{"compound": "amorphous SiO2 surface with OH at an areal density of 4.1 nm⁻²", "system": "C atom (in C12H33HfN4; bonded to 3 H and N; C-N 1.48 Å) of reacted Hf(NEtMe)4 (turned into C12H33HfN4 (with H from the slab, on O)), θ = 0.69 nm⁻²", "method": "r²SCAN+rVV10", "remark": "one small patch, and a learned potential made the glass; the surface is metastable, as it has a lower form; other products may be lower", "C-H bond distance [angstrom]": 1.09, "height h above the top non-H atom of the adsorbate-free slab [angstrom]": -1.5}